Computed values

compound  system  theory  remark  ¹⁷O quadrupolar coupling constant C_Q [MHz]  asymmetry parameter η of the electric field gradient tensor
a-InGaZnO4 (cooling rate 270 K/ps)  O atom (neighbours Zn at 1.92 Å (which has 3 O), Zn at 1.95 Å (4 O), Zn at 2.05 Å (5 O), In at 2.16 Å (6 O); 2.74 Å from the defect) at interstitial H (charge -1; as H on metal; nearest metals Zn at 1.7 Å, In at 1.8 Å, Ga at 2.5 Å, Zn at 3.3 Å and Zn at 3.3 Å)  HSE06 on r2SCAN geometries  such values missed their lab check; a learned potential made the glass; usually not the lowest form at this charge; the sign means little, as η is near 1  2.33  0.91